Calculated properties

r2SCAN meta-GGA predicts that Pt5SnZn2 (Pbam, no. 55) has a V_zz(Zn) of 2.38 ×10²¹ V/m², an electric field gradient asymmetry η at the zinc nucleus of 0.63, an absolute value of the nuclear quadrupole coupling constant of zinc of 7.01 MHz, a highest ν_NQR(Zn) of 1.97 MHz, a V_zz(Sn) of -10.9 ×10²¹ V/m² and an electric field gradient asymmetry η at the tin nucleus of 0.97. r2SCAN meta-GGA predicts that ZrNb2B4 (Immm) has an unscreened free-carrier plasma energy ħω_p of 4.01 eV, a minimum unscreened plasma energy over polarizations of 3.81 eV, a lowest volume plasmon energy E_p of 21.81 eV, a fraction of incident sunlight absorbed by an opaque specimen of 44 %, a luminous transmittance of a 10 nm thick film of 23 % and an energy width ΔE of the hyperbolic window of 0.00 eV.